Calculated properties

At the r2SCAN meta-GGA level, LiAlSiS4 (I-4, tetragonal) shows a computed band gap of 3.9 eV.
At the GGA-PBEsol level, NiPtAu2Ag4 (Pm, monoclinic) (-3% biaxial strain in the (001) plane) shows a computed band gap of 0.0 eV.
At the HSE12s level, Y2PdAu3Ga4 (P-4m2, tetragonal) shows a computed band gap of 0.0 eV.
According to DSH, C4Br4S3 (P-1, triclinic) (-0.75% biaxial strain in the (010) plane) has a computed band gap of 3.9 eV.
At the GGA-PBEsol level, ZrRu5Si4 (P4/mmm) (+1.12% shear strain between [001] and [100]) shows a computed band gap of 0.0 eV.
At the HSE06 hybrid DFT level, tantalum(II) oxide (P4/nmm, tetragonal) shows a computed band gap of 0.0 eV.
At the vdW-DF-C09 level, YAlCl6 (C2) (-2% biaxial strain in the (001) plane) shows a computed band gap of 4.4 eV.
At the TASK level, NaCuS (P63/mmc, hexagonal) shows a computed band gap of 1.7 eV.
At the M06 level, Ga2ScB3N6 (P-62m, hexagonal) shows a computed band gap of 3.0 eV.
According to HSE06 hybrid DFT, Ba2CdSeO6 (Fm-3m, cubic) has a computed band gap of 1.6 eV.
According to DFT-LDA, Zr3O (R-3c, rhombohedral) has a computed band gap of 0.0 eV.
According to HSE06+D3(BJ), NbMo3Se6Te2 (P3m1, trigonal) (+1.6% biaxial strain in the (0001) plane) has a computed band gap of 0.0 eV.